Compound & Symmetry & Case & Theory & Result & experiment \\
\hline
IrPt4 & Immm, orthorhombic & - & GGA-PBEsol & crystal density 21.79 g/cm3; mean nearest-neighbor separation 2.726 Å; unit-cell parameter a 2.766 Å; lattice parameter b 3.882 Å; unit cell dimension c 13.80 Å; Pt-site bond length averaged over the 12 nearest neighbours 2.760 Å & - \\
Cs4CdZnSn2 & C2/m & - & GGA-PBEsol & crystal density 4.585 g/cm3; mean nearest-neighbor separation 3.265 Å; unit-cell parameter a 8.408 Å; lattice parameter b 11.84 Å; unit cell dimension c 6.889 Å; conventional-cell β 90.64 deg & - \\
B2In3P5 & R-3m, rhombohedral & - & r²SCAN & crystal density 4.391 g/cm3; mean nearest-neighbor separation 2.418 Å; unit-cell parameter a 3.321 Å; unit cell dimension c 61.87 Å; B-site bond length averaged over the 6 nearest neighbours 2.620 Å & - \\
Mg2PbSnTe4 & P2/m & - & HSE & crystal density 6.165 g/cm3; mean nearest-neighbor separation 3.043 Å; unit-cell parameter a 7.579 Å; lattice parameter b 4.379 Å; unit cell dimension c 7.613 Å; conventional-cell β 109.4 deg & - \\
AsCdPSn & P1, triclinic & - & r²SCAN & crystal density 5.207 g/cm3; mean nearest-neighbor separation 2.570 Å; unit-cell parameter a 7.417 Å; lattice parameter b 7.419 Å; unit cell dimension c 8.362 Å & - \\
Sn3SeTe2 & P-3m1 & - & r²SCAN & crystal density 6.257 g/cm3; mean nearest-neighbor separation 3.105 Å; unit-cell parameter a 4.428 Å; unit cell dimension c 10.79 Å; Sn-site bond length averaged over the 6 nearest neighbours 3.127 Å & - \\
Co2InNi2U & C222_1, orthorhombic & - & r²SCAN & crystal density 11.82 g/cm3; mean nearest-neighbor separation 2.537 Å; unit-cell parameter a 6.904 Å; lattice parameter b 6.957 Å; unit cell dimension c 6.881 Å & - \\
Fe5Ga & P4/mmm, tetragonal & - & r²SCAN & crystal density 7.997 g/cm3; mean nearest-neighbor separation 2.490 Å; unit-cell parameter a 2.977 Å; unit cell dimension c 8.177 Å; Ga-site bond length averaged over the 8 nearest neighbours 2.534 Å & - \\
AlB2 & P6/mmm, hexagonal & +1% uniaxial strain along [11-20] & r²SCAN & crystal density 3.154 g/cm3; mean nearest-neighbor separation 1.944 Å; longest center-to-vertex distance in the Al coordination polyhedron 2.388 Å & unstrained AlB2 (P6/mmm): density = 3.19 g/cm³ (298 K) \\
CdHfO3 & R-3, rhombohedral & - & GGA-PBEsol & crystal density 8.658 g/cm3; mean nearest-neighbor separation 2.076 Å; unit-cell parameter a 5.499 Å; unit cell dimension c 14.89 Å; Cd-site bond length averaged over the 6 nearest neighbours 2.343 Å & - \\
AgCu2O4 & Imma & - & GGA-PBEsol & crystal density 5.659 g/cm3; mean nearest-neighbor separation 1.880 Å; unit-cell parameter a 5.954 Å; lattice parameter b 10.06 Å; unit cell dimension c 5.858 Å & - \\
PtSn2Te8V & P3m1, trigonal & - & rev-vdW-DF2 & crystal density 7.328 g/cm3; mean nearest-neighbor separation 2.862 Å; unit-cell parameter a 4.058 Å; unit cell dimension c 23.91 Å; V-site bond length averaged over the 6 nearest neighbours 2.768 Å & - \\
Heusler Co2MnSi & Fm-3m, cubic & -0.8% biaxial strain in the (001) plane & GGA-PBEsol & crystal density 7.817 g/cm3; mean nearest-neighbor separation 2.402 Å; min. Si–1NN distance 2.402 Å; longest center-to-vertex distance in the Si coordination polyhedron 2.402 Å; strain along the (001) plane normal 0.939 % & - \\
HfTiO4 & Pc & - & GGA-PBEsol & crystal density 7.533 g/cm3; mean nearest-neighbor separation 1.910 Å; unit-cell parameter a 4.927 Å; lattice parameter b 4.943 Å; unit cell dimension c 5.294 Å; conventional-cell β 96.83 deg & HfTiO4 (Pbcn): density = 7.21 g/cm³ \\
In2Ni5Sc & I4/mmm, tetragonal & - & r²SCAN & crystal density 8.489 g/cm3; mean nearest-neighbor separation 2.601 Å; unit-cell parameter a 4.074 Å; unit cell dimension c 13.39 Å; Ni-site bond length averaged over the 12 nearest neighbours 2.712 Å & - \\
Ag3Au3In5Pd & P3m1, trigonal & - & r²SCAN & crystal density 10.17 g/cm3; mean nearest-neighbor separation 2.845 Å; unit-cell parameter a 5.631 Å; unit cell dimension c 9.487 Å; Ag-site bond length averaged over the 10 nearest neighbours 2.875 Å & - \\
AlBiS & C2/m, monoclinic & - & r2SCAN+D3(BJ) & crystal density 5.471 g/cm3; mean nearest-neighbor separation 2.439 Å; lattice parameter b 3.882 Å; unit cell dimension c 7.323 Å; conventional-cell β 111.7 deg; Al-site bond length averaged over the 4 nearest neighbours 2.433 Å & - \\
C28H14Br2N4 & P-1 & - & r2SCAN+D3(BJ) & crystal density 1.817 g/cm3; mean nearest-neighbor separation 1.207 Å; unit-cell parameter a 7.293 Å; lattice parameter b 8.028 Å; unit cell dimension c 9.686 Å; average first-shell bond length around the Br site 1.879 Å & - \\
Mo3CrN4 & R-3m & - & GGA-PBEsol & crystal density 8.629 g/cm3; mean nearest-neighbor separation 2.109 Å; unit-cell parameter a 2.854 Å; unit cell dimension c 32.41 Å; Mo-site bond length averaged over the 6 nearest neighbours 2.167 Å & - \\
AsLu4Te3 & Cmmm, orthorhombic & - & r²SCAN & crystal density 9.078 g/cm3; mean nearest-neighbor separation 2.872 Å; unit-cell parameter a 8.509 Å; lattice parameter b 11.94 Å; unit cell dimension c 4.167 Å; Lu-site bond length averaged over the 6 nearest neighbours 2.987 Å & - \\
Mn4NiPd & Amm2, orthorhombic & - & r²SCAN & crystal density 9.522 g/cm3; mean nearest-neighbor separation 2.424 Å; unit-cell parameter a 3.961 Å; lattice parameter b 2.545 Å; unit cell dimension c 13.31 Å; Mn-site bond length averaged over the 12 nearest neighbours 2.490 Å & - \\
AgAu3Bi4O8 & R-3m, rhombohedral & - & HSE & crystal density 9.388 g/cm3; mean nearest-neighbor separation 2.112 Å; unit-cell parameter a 7.417 Å; unit cell dimension c 18.52 Å; Bi-site bond length averaged over the 6 nearest neighbours 2.390 Å & - \\
AlCMnNi2 & P4/mmm, tetragonal & - & r²SCAN & crystal density 6.401 g/cm3; mean nearest-neighbor separation 2.055 Å; unit-cell parameter a 3.791 Å; unit cell dimension c 3.814 Å; Mn-site bond length averaged over the 2 nearest neighbours 1.907 Å & - \\
SSc2Zn & Cmcm, orthorhombic & - & r²SCAN & crystal density 4.189 g/cm3; mean nearest-neighbor separation 2.550 Å; unit-cell parameter a 3.715 Å; lattice parameter b 20.92 Å; unit cell dimension c 3.823 Å; Zn-site bond length averaged over the 9 nearest neighbours 2.786 Å & - \\